First-principles data

Crystal	Symmetry	Functional	Result
Rb2K2O(O2)	Cmmm	r2SCAN	ρ_calc 2.68 g/cm³; energy relative to competing phases 59 meV per atom; cohesive energy Ec 2.76 eV per atom
K2PdAs2	Cmcm	HSE06	theoretical bandgap 0.00 eV